Simulation summary

At the PET-OMAD-S (machine-learned potential) level, Sr2PdAg3Zn4 [P-4m2, no. 115] shows a compression modulus of 62 GPa.
According to r2SCAN+SOC, the (11-20) surface of Zr4C2SbS [P-6m2] (8.5 Å film) (remark: doubtful: it includes the strain energy of another functional's geometry) has a specific surface energy of 1.97 J/m².
According to r2SCAN+D3(BJ)-ATM, neutral H_i in BaCuGa3 [I4mm, no. 107] (25-atom cell) has an average DOS within approximately ±0.4 eV of the Fermi level of 0.388 states/eV per atom.
At the HISS level, a (010) slab of Zr2PtGe (about 8 Å thick (on the ordered crystal's own axes), with Au for the outermost Pt) shows an average DOS within approximately ±0.2 eV of the Fermi level of 0.587 states/eV per atom.